DFT results

| Formula | Space group | Method | Result |
|---|---|---|---|
| triclinic chromium(III) selenide (Cr₂Se₃) | P1̄ | r2SCAN | Fermi-level DOS projected onto Cr 3d orbitals (per eV per Cr atom) 0.043; Fermi-level DOS projected onto Se 4p orbitals (per eV per Se atom) 0.049 |
| Sr3Pd3Cu | C2/m | r2SCAN | Fermi-level DOS projected onto Sr 4d orbitals (per eV per Sr atom) 0.29; Fermi-level DOS projected onto Pd 4d orbitals (per eV per Pd atom) 0.098; Fermi-level DOS projected onto Cu 3d orbitals (per eV per Cu atom) 0.077 |
| rhombohedral Bi1 La2 Mg16 | R3m | r2SCAN | Fermi-level DOS projected onto La 5d orbitals (per eV per La atom) 1.11; Fermi-level DOS projected onto La 4f orbitals (per eV per La atom) 0.13; Fermi-level DOS projected onto Bi 6s orbitals (per eV per Bi atom) 0.032; Fermi-level DOS projected onto Bi 6p orbitals (per eV per Bi atom) 0.22 |
| tetragonal Al3 Pd2 | I4/mmm | r2SCAN | Fermi-level DOS projected onto Pd 4d orbitals (per eV per Pd atom) 0.15; Fermi-level DOS projected onto Al 3p orbitals (per eV per Al atom) 0.21 |